First-principles data

Within DFT-r2SCAN, CaPdTl2 (space group Cmcm) is found to have a volume of 24.1 Å³ per atom.
Within r2SCAN+rVV10, CsO8Pa3 (space group Cmcm, #63) is found to have a volume of 20.4 Å³ per atom.